First-principles data

## SrMgGe(100) surface (space group Pnma, #62), 15.5 Å film
LDA results
workfunction: 4.25 eV

## MgH4O2I2 (space group C2/m, #12), S-on-I substitution (S_I), 1 in 6
DD-r2SCANH results
remark: doubtful
calculated largest eigenvalue gap in the neighborhood of the Fermi level: 3.708 eV

## Ta4CoP (space group I422, #97), C-on-P substitution (C_P), 1 in 4
r2SCAN-L results
density of states within about 0.4 eV of the Fermi energy: 0.684 states/eV per atom

## Y5Pd4In (space group P4/mmm, #123)
HSE06 results
remark: doubtful: it includes the strain energy of another functional's geometry
ΔE_f: -0.94 eV/atom